[rev-vdW-DF2] SrAu₂SiSe₄ (I222, no. 23), selenium-site antimony, doped with 25% antimony: computed highest occupied to lowest unoccupied eigenvalue gap = 0.000 eV